| crystal | method | remark | result |
|---|---|---|---|
| a-In2O3–SnO2 (43.9 mol% In2O3, 56.1 mol% SnO2) | r2SCAN with HSE06's shift | a learned potential made the glass | refractive index (633 nm) 2.120 |
| amorphous Si12Sb11Se77 | r2SCAN+D3 | a learned potential made the glass | formation energy per atom (ΔEf) -0.158 eV per atom |
| a-(SnO2)0.53(GeO2)0.25(SiO2)0.13(ZnO)0.09 | DFT-r2SCAN | a learned potential made the glass | zero-frequency dielectric constant 11.4 |
| amorphous Co65Zr20B15 | DFT-r2SCAN | a learned potential made the glass | density 7.919 g/cm³; average atomic coordination 12.0; average bond distance 2.569 Å; formation energy per atom (E_form) -0.110 eV per atom |
| a-(ZrO2)0.845(La2O3)0.07(HfO2)0.086 | DFT-r2SCAN | a learned potential made the glass | zero-frequency dielectric constant 22.3 |
| a-(SiO2)0.734(Na2O)0.183(TiO2)0.083 | r2SCAN+rVV10 | a learned potential made the glass | density 2.445 g/cm³; tensile modulus 55.7 GPa; average cation coordination number 4.41; average bond distance 1.933 Å; formation energy per atom (E_form) -2.85 eV per atom |
| a-(SiO2)0.78(Al2O3)0.116(Li2O)0.104 | r2SCAN with HSE06's shift | a learned potential made the glass | calculated optical gap E_opt from Tauc extrapolation 6.93 eV; refractive index (633 nm) 1.529 |
| amorphous Sn63Ga27Zn10 oxide | r2SCAN+rVV10 | a learned potential made the glass | density 6.202 g/cm³; tensile modulus 123 GPa; average cation coordination number 5.41; average bond distance 2.022 Å; formation energy per atom (E_form) -1.79 eV per atom |
| Hf–Al–Zr–Ti–O glass (15.7 at.% Hf, 9.1 at.% Al, 7.7 at.% Zr, 2.4 at.% Ti and 65.2 at.% O) | r2SCAN+rVV10 | a learned potential made the glass | density 6.938 g/cm³; tensile modulus 141 GPa; average cation coordination number 6.02; average bond distance 2.049 Å; formation energy per atom (E_form) -3.56 eV per atom |
| a-(HfO2)0.684(Al2O3)0.316 | DFT-r2SCAN | a learned potential made the glass | zero-frequency dielectric constant 14.8 |
| a-(Al2O3)0.77(BaO)0.23 | r2SCAN with HSE06's shift | a learned potential made the glass | calculated optical gap E_opt from Tauc extrapolation 5.55 eV; refractive index (633 nm) 1.673 |
| a-Ge8Sb29Te10Se53 (at.%) | DFT-r2SCAN | a learned potential made the glass | zero-frequency dielectric constant 22.3 |